Simulation summary

V2CSi (R-3m) (+1.5% biaxial strain in the (0001) plane) was studied in PBEsol, where its lattice strain perpendicular to the (0001) planes equals -1.185 %.